| crystal | symmetry | system | functional | remark | result |
|---|---|---|---|---|---|
| Pt4Ni4Ga | - | (100) surface slab, about 8 Å thick (on the ordered crystal's own axes) | PBEsol+DMFT | - | long-time d-shell moment in the paramagnet (maximum over sites) 0.570 Bohr magnetons; instantaneous d-shell moment (maximum over sites) 1.045 Bohr magnetons; quasiparticle mass enhancement factor m*/mb 2.001 |
| CsGaP | Immm | H_i (q = 0) center, 30-atom cell | HSE06 | - | mean density of states in a window of roughly ±0.4 eV centred on EF 0.118 states/eV per atom |
| Ge5Te6 | C2/m | neutral Te vacancy (site 2 of 3), 33-atom cell, Ge-rich | HSE06 | doubtful: it includes the strain energy of another functional's geometry | defect formation energy -0.01 eV |
| TaMn4Ga | F-43m | Ga_Mn (q = 0) center, 24-atom cell, from the pure elements | MACE-MPA-0 (machine-learned potential) | - | defect formation energy 0.27 eV |
| U3Cu4Ge4 | C2/m | Pb substituting for Ge (6-fold site), 1 in 12 | PBEsol | - | energy of substitution 1.32 eV |
| Ca2MgGa3Al4 | P-4m2 | v_Ca (q = 0) center, 30-atom cell, from the pure elements | MS0 | doubtful: it includes the strain energy of another functional's geometry | defect formation energy 2.40 eV |
| hafnium germanate | P-421m | - | TASK | - | directional harmonic mean hole mass ⟨1/mh*⟩⁻¹ 1.939 m₀ |
| NiPt | C2/m | Ag_Ni center (next to 4 Ni and 8 Pt), 1 in 16 | r2SCAN | - | energy of substitution 0.62 eV |
| ordered Cs2MgSn0.5Si0.5 | Amm2 | - | SCAN | doubtful: it includes the strain energy of another functional's geometry | E_f -0.12 eV/atom |
| dititanium carbide | I41/amd | Sn_Ti center, 1 in 16 | PBEsol | - | energy of substitution 2.36 eV |
| MgHgZn2Te4 | P3m1 | (11-20) surface, 6.6 Å film | r2SCAN | - | surface energy 0.24 J m-2 |
| Ca6TiO8 | Fm-3m | N_O center (5-fold site), 12.5% N | B3LYP | - | total magnetic moment per cell 1 Bohr magnetons |
| Ga4Al3P3As4 | R3m | neutral As vacancy (site 3 of 4), 42-atom cell | r2SCAN+rVV10 | - | total magnetic moment per cell 1 Bohr magnetons; maximum site-projected spin moment 0.109 Bohr magnetons |
| BaSrNCl | R3m | (11-20) face, 15.7 Å film | optB86b-vdW | - | ionization potential 2.73 eV |
| magnesium silicide | P-62m | (10-10) face, 18.2 Å film | rev-vdW-DF2 | - | electron work function 3.86 eV |
| full-Heusler Sr2AuBi | - | - | PET-OMAD-S (machine-learned potential) | - | cell volume per atom 30.2 Å³ per atom |
| MoIr2Al | P4/mmm | (110) face, 8.0 Å film | LDA | - | mean density of states in a window of roughly ±0.2 eV centred on EF 0.785 states/eV per atom |
| YAg7Al5 | C2 | v_Ag (q = 0) center (next to 5 Ag, 5 Al and 2 Y), 26-atom cell, from the pure elements | LDA | doubtful: it includes the strain energy of another functional's geometry | defect formation energy 1.34 eV |
| ordered Mg0.5Cd1.5SnO4 | Pm | - | SevenNet-l3i5 (machine-learned potential) | - | G_VRH 44.66 GPa; Hill-averaged Young's modulus 120.7 GPa; highest zone-center phonon frequency of the computed cell 584.1 cm^-1; energy of mixing ΔE_mix (reference states: Cd2SnO4 and Mg2SnO4, both in space group Pbam) 15.30 meV atom⁻¹; Voigt-Reuss-Hill Poisson ratio ν_VRH 0.351; polycrystalline longitudinal elastic wave velocity vl 5.367 km s⁻¹ |
| Au2Ga5 | C2/c | (001) face, 12.3 Å film | BEEF-vdW | doubtful: it includes the strain energy of another functional's geometry | surface energy 0.43 J m-2 |
| La2PtCu3 | Fmmm | Au_Pt center, 1 in 6 | PBEsol | - | mean density of states in a window of roughly ±0.4 eV centred on EF 0.626 states/eV per atom |
| SmLu3S8 | P1 | - | SevenNet-0 (machine-learned potential) | - | transverse sound velocity vt of the polycrystalline aggregate 2.247 km s⁻¹; Debye temperature derived from elastic moduli 277.4 K |
| LaZnNiGe2 | I-4m2 | (100) surface, 6.2 Å film | HSE06 | doubtful: it includes the strain energy of another functional's geometry | surface energy 1.33 J m-2 |
| MnGaSn | - | (001) surface slab, about 12 Å thick, with Ge for the outermost Sn | PBEsol | - | average nearest-neighbor distance 2.618 angstrom; thickness between the outermost atoms 9.572 angstrom; nearest-neighbour distance from a substitution site to the rest of the slab 2.645 angstrom |
| ScInTe3 | Cmc21 | sheet, 1 layer | LDA | - | directional harmonic mean hole mass ⟨1/mh*⟩⁻¹ 0.215 m₀ |
| YHf2N3 | Immm | v_N (q = 0) center (site 1 of 2), 30-atom cell | BEEF-vdW | - | mean density of states in a window of roughly ±0.4 eV centred on EF 0.271 states/eV per atom |
| TiVPt6 | P4/mmm | Au_Pt center (next to 8 Pt and 4 V), 1 in 24 | r2SCAN | - | mean density of states in a window of roughly ±0.4 eV centred on EF 0.609 states/eV per atom; DOS spin polarization near EF 47.70 %; total magnetic moment per cell 6.709 Bohr magnetons; maximum site-projected spin moment 1.865 Bohr magnetons |
| RbAgH2Br4 | I222 | - | HLE16 | - | effective mass of electrons 0.57 m₀ |
| Ca2Zn4Ga3Si | P-4m2 | In_Zn center (site 3 of 3), 1 in 12 | PET-OMat-S (machine-learned potential) | - | energy of substitution 0.41 eV |
| BaSrMgGa2As4 | Cm | - | r2SCAN | - | crystallographic density Dx 5.078 g/cc; average nearest-neighbor distance 2.668 angstrom; unit-cell edge length a 15.84 angstrom; unit-cell edge length b 4.039 angstrom; lattice parameter c 7.433 angstrom; cell angle beta (conventional cell) 108.8 ° |
| K2LiAg3V2O8 | P-4 | - | HSE06 | doubtful: the cell and its end members may not have kept one structure | energy of mixing ΔE_mix (reference states: KAg2VO4 and KLi2VO4, both in space group I-42m) -0.964 meV atom⁻¹ |
| Sr3Pt7Au2 | C2/m | - | PBEsol | doubtful: it relaxed to a cell whose proportions differ from the given one's by over 8% | mean density of states in a window of roughly ±0.4 eV centred on EF 0.526 states/eV per atom |